{"compound": "clean Ru(0001)", "system": "surface Ru atom (bonded to 9 Ru, and to N and Hf of the adsorbate; 0.2 Å above the adsorbate-free surface's top heavy atom; one of 2 alike) beside intact adsorbed Hf(NEt2)4, coverage 0.63 per nm²", "method": "RPBE ΔSCF on r2SCAN+rVV10 geometries", "remark": "its lab check passed, but had no case like this", "Ru 3d5/2 core-level binding energy (CLBE, Fermi-level reference, aligned to one measured peak) [eV]": 279.73, "Ru 3d5/2 core-level shift with respect to the substrate line [eV]": -0.27}